First-principles data

DFT (r2SCAN) run on tetragonal Ge2SiO6 (space group P4_2/mnm) finished: energy of formation = -2.2 eV per atom
r²SCAN+rVV10 run on trigonal SnNa2N2 (space group P-3m1) finished: energy of formation = 0.0 eV per atom
DFT (PBE) run on Tl2CdBrCl3 (space group Ama2) finished: energy of formation = -1.0 eV per atom
DFT (PBE) run on cubic Zr4CuSe8 (space group F-43m) finished: energy of formation = -1.2 eV per atom